Mg-doped Rh(110) (one substitutional dopant, site 4.0 Å below the surface) was studied in RPBE on rescaled rev-vdW-DF2 geometries (remark: the same calculation in rev-vdW-DF2 missed its lab check on pure metals), where its substitution energy (Mg taken from solid Mg, Rh returned to solid Rh) equals -0.87 eV and its segregation energy (from the like site 5.2 Å deep, negative if this site is favored) equals -0.06 eV.

Within r2SCAN+rVV10 on rescaled rev-vdW-DF2 geometries, Zn-doped Mo(111) (one substitutional dopant, site 0.7 Å below the surface) (remark: the same calculation in rev-vdW-DF2 missed its lab check on pure metals) is found to have a substitution energy (Zn taken from solid Zn, Mo returned to solid Mo) of -0.14 eV and a segregation energy (from the like site 5.2 Å deep, negative if this site is favored) of -1.10 eV.